r2SCAN gives an O atom (bonded to 1 In, 1 Ga and 1 Zn; 2.77 Å from the defect) at an O vacancy holding one H (charge +1; as H on metal; the missing O was bonded to 1 In, 1 Ga and 1 Zn; nearest metals Ga at 2.0 Å, Zn at 2.0 Å, In at 2.5 Å, Zn at 3.2 Å and In at 3.4 Å) in InGaZnO₄ with an amorphous structure (remark: such values missed their lab check; a learned potential made the glass) a quadrupole coupling C_Q of ¹⁷O of 4.12 MHz and a field-gradient asymmetry η of 0.48.